Simulation summary

When hcp Ir in P63/mmc is calculated with MS2 (remark: doubtful: it includes the strain energy of another functional's geometry), the total energy with respect to the face-centered cubic phase is 95.71 meV per atom.
When Pt in I4/mmm is calculated with DFT-LDA (remark: doubtful: it includes the strain energy of another functional's geometry), the total energy with respect to the face-centered cubic phase is 12.35 meV per atom.
We ran DFT-LDA on Au in Im-3m (remark: doubtful: it includes the strain energy of another functional's geometry) and found that its total energy with respect to the face-centered cubic phase is 25.69 meV per atom.
When hcp Pb in P63/mmc (started as C2/m) is calculated with HSE (remark: doubtful: it includes the strain energy of another functional's geometry), the total energy with respect to the face-centered cubic phase is 22.17 meV per atom.
When Al in Im-3m, cubic is calculated with EAM (force field), the total energy with respect to the face-centered cubic phase is 52.98 meV per atom.
When Cu in R-3m, rhombohedral is calculated with CHGNet 0.3.0 (machine-learned potential), the total energy with respect to the face-centered cubic phase is -3.46 meV per atom.
When dhcp Pd is calculated with GGA-PBEsol, the total energy with respect to the face-centered cubic phase is 13.06 meV per atom.
When Ca in Im-3m, cubic is calculated with RPA@r2SCAN, the total energy with respect to the face-centered cubic phase is 16.27 meV per atom.